an O vacancy near the interface of SiO2 on the polar faces of GaN (4.8 Å into the amorphous SiO2 from interface 2, the N face, (000-1), of GaN against SiO2, at a site bonded to 2 Si) was studied in HSE06 (remark: one site in one model; a nearby site is lower; a lower state of another sort isn't counted; this method missed its lab check), where its Fermi level position above the GaN VBM where the stable charge state changes between +2 and 0 equals 1.19 eV, its trap level (+2/0) below E_C of GaN equals 2.02 eV, its (+2/0) charge transition level above the a-SiO2 VBM equals 2.22 eV and its thermodynamic transition level (+2/0), energy below the conduction band minimum of amorphous SiO2 equals 5.25 eV.